Simulation summary

compound & symmetry & system & functional & remark & result \\
\hline
MnCoB2 & Pmn2_1, no. 31 & - & SevenNet-l3i5 (machine-learned potential) & - & average volume per atom 8.0 Å3/atom \\
ordered W0.25Mo0.75S2 & Imm2, no. 44 & -1.5% uniaxial deformation along [100] & PBE+D3(BJ) & - & distance from S to its farthest first-shell neighbor 2.410 Å; average transverse strain 0.262 % \\
InAlO3 & R3c, no. 161 & - & DFT-LDA & without LO-TO splitting & highest Γ-point phonon frequency 687 cm-1 \\
TiMnO4 & Cmmm, no. 65 & - & revPBE & - & highest spin moment of any atom 2.715 Bohr magnetons \\